Computed values

HfTaNbC3 (P3m1) / DFT (PBE) / volume 12 A^3/atom